Task: estimate the DFT (r2SCAN) result for BaCsSb (space group P-62m).
Answer: formation energy per atom -0.92 eV per atom